* Zn₂OH(OH) (Cmc2₁): r²SCAN volume 10.6 Å³/atom
* Hf₃N₄ (P2₁/m): r²SCAN energy of formation -1.80 eV/atom
* Be4ZrN4 (C2/c): HSE06 computed least direct gap 3.62 eV
* FeCo₂Pd₆ (P3̄1m): r²SCAN volume 14.0 Å³/atom
* ordered W₀.₅Mo₀.₅O₃ (Pc): r²SCAN energy of formation -2.18 eV/atom
* Tm2O2Te (I4/mmm): r²SCAN (remark: 4f moments left out) net moment 0.00 μB/atom
* thortveitite (Sc₂Si₂O₇), (110) facet: r²SCAN surface energy 1.04 J/m2
* OsNb₈Mo₃O₃₂ (P1): HSE06 (remark: the magnetic order is undecided) largest atomic moment 0.64 μB, magnetisation 0.04 T